DFT results

According to r2SCAN+rVV10, Ba₂CrThTe₇ (space group Pnma) has a magnetic moment of 0.00 μB per atom.